DFT results

## cubic Pt3Hg(111) surface in Pm-3m, 9.2 Å film
PET-OMAD-S (machine-learned potential) results
surface energy: 1.2 J/m²

## cuprite-type silver oxide(111) surface, 5.4 Å film
PET-OMat-S (machine-learned potential) results
surface energy: 0.5 J/m²

## hexagonal thallium monoselenide(10-10) surface in P6_3/mmc, 9.0 Å film
PBE results
surface energy: 0.1 J/m²

## B1 lead telluride(001) surface, 16.1 Å film
PBE results
remark: doubtful: it includes the strain energy of another functional's geometry
surface energy: 0.2 J/m²

## monoclinic ZrTiGe2Si2(100) surface in C2, 6.6 Å film
PET-MAD-S 1.6 (machine-learned potential) results
surface energy: 1.5 J/m²

## zinc-blende indium phosphide(110) surface, 8.4 Å film
PET-OMAD-S (machine-learned potential) results
surface energy: 0.7 J/m²
expt.: surface energy = 0.86 J/m² (single crystal, (110) face, indentation bend fracture)

## moncheite (platinum ditelluride), (10-10) facet, 3.5 Å film
PET-MAD-S 1.6 (machine-learned potential) results
surface energy: 0.3 J/m²

## cubic niobium(110) surface in Im-3m, 9.3 Å film
SevenNet-0 (machine-learned potential) results
surface energy: 2.4 J/m²
expt.: Nb (Im-3m): mean surface energy = 2.21 J/m² (at melting point, in vacuum, zero creep)

## orthorhombic titanium monosilicide(010) surface in Cmmm, 6.2 Å film
r²SCAN results
surface energy: 1.1 J/m²

## tetragonal ZrNi4As2(001) surface in P4_2/mnm, 3.7 Å film
r²SCAN results
remark: doubtful: it includes the strain energy of another functional's geometry
surface energy: 1.6 J/m²

## trigonal AuCuSn2(10-10) surface in P-3m1, 7.3 Å film
WC results
surface energy: 1.0 J/m²

## wurtzite cadmium telluride(10-10) surface in P6_3mc, 15.9 Å film
PW91 results
remark: doubtful: it includes the strain energy of another functional's geometry
surface energy: 0.2 J/m²

## monoclinic Au4Ag(001) surface in C2/m, 12.3 Å film
EAM (force field) results
surface energy: 1.3 J/m²

## tetragonal SrCo2As2(101) surface in I4/mmm, 11.3 Å film
PET-OMat-S (machine-learned potential) results
surface energy: 0.8 J/m²

## rutile molybdenum dioxide(001) surface in P4_2/mnm, 6.7 Å film
r2SCAN+rVV10 results
remark: doubtful: it includes the strain energy of another functional's geometry
surface energy: 1.8 J/m²

## trigonal PdAuSn2(10-10) surface in P-3m1, 10.8 Å film
PBEsol results
surface energy: 0.9 J/m²

## AcH2 in Fm-3m, (111) surface, 10.1 Å film
LDA+SOC results
surface energy: 0.7 J/m²

## rhombohedral cobalt aluminide(10-10) surface in R-3m, 3.9 Å film
PBEsol results
surface energy: 1.9 J/m²

## monoclinic iridium ditelluride(110) surface in C2/m, 9.3 Å film
r²SCAN results
remark: doubtful: it includes the strain energy of another functional's geometry
surface energy: 1.0 J/m²

## cubic Mg2ZnPd(110) surface in Fm-3m, 9.1 Å film
MACE-MPA-0 (machine-learned potential) results
surface energy: 0.8 J/m²

## orthorhombic Fe5CoNi2(010) surface in Cmm2, 9.6 Å film
MACE-MPA-0 (machine-learned potential) results
surface energy: 2.3 J/m²

## RuIr5 in C2/m, (010) surface, 16.2 Å film
r²SCAN results
remark: doubtful: it includes the strain energy of another functional's geometry
surface energy: 3.2 J/m²

## L12 Pd3Fe(111) surface, 4.5 Å film
MEAM (force field) results
surface energy: 1.8 J/m²

## corundum-type vanadium sesquioxide(0001) surface in R-3c, 4.8 Å film
PBE results
surface energy: 1.4 J/m²

## GeSnO4 in Cmmm, (010) surface, 13.3 Å film
PBE results
surface energy: 0.9 J/m²

## NbBi in I41md, (110) surface, 6.8 Å film
PBE results
surface energy: 0.5 J/m²

## hcp copper(0001) surface, 16.6 Å film
PBE results
remark: doubtful: it includes the strain energy of another functional's geometry
surface energy: 1.2 J/m²
expt.: Cu (Fm-3m): mean surface energy = 1.67 J/m² (solid-vapour, used for boundary data at 1065 C)

## rhombohedral In2Ga3As4Sb(11-20) surface in R3m, 6.3 Å film
PET-OMAD-S (machine-learned potential) results
surface energy: 0.5 J/m²

## orthorhombic Ti2N2O(010) surface in Cmc2_1, 9.1 Å film
PBE results
surface energy: 1.3 J/m²

## Ti2OS2 in P-6m2, (11-20) surface, 6.7 Å film
PBEsol results
surface energy: 1.1 J/m²

## tetragonal AuCuAl4(100) surface in I422, 6.2 Å film
PBE+D3 results
remark: doubtful: it includes the strain energy of another functional's geometry
surface energy: 1.4 J/m²

## trigonal NbWCN(11-20) surface in P3m1, 8.7 Å film
PET-OMat-S (machine-learned potential) results
surface energy: 3.0 J/m²